Within HSE, a neutral interstitial oxygen atom in Y2InAlN4 (Pm, No. 6) (32-atom cell) is found to have a max. displacement of host atoms of 0.652 Å. Within GGA-PBEsol, a neutral O interstitial in Ge2STe (Cc) (32-atom cell) is found to have a max. displacement of host atoms of 1.663 Å. Within r²SCAN, a neutral interstitial helium atom in NiCu3 (C2/m, No. 12) (32-atom cell) is found to have a max. displacement of host atoms of 0.204 Å. Within r²SCAN, a neutral oxygen interstitial in Cs3AuO (P6_3/mmc, No. 194) (30-atom cell) is found to have a max. displacement of host atoms of 0.713 Å. A neutral yttrium interstitial in YNi3Zn2 (Cmmm, No. 65) (36-atom cell) was studied in r²SCAN, where its max. displacement of host atoms equals 0.899 Å. A neutral Cl interstitial in NaMoCl6 (R-3) (32-atom cell) was studied in r²SCAN, where its max. displacement of host atoms equals 2.381 Å. A neutral interstitial hydrogen atom in PtNi3Zn4 (Pmmm, No. 47) (32-atom cell) was studied in r²SCAN, where its max. displacement of host atoms equals 0.148 Å. A neutral Sr interstitial in SrPtCuZn (R3m) (32-atom cell) was studied in r²SCAN, where its max. displacement of host atoms equals 1.043 Å.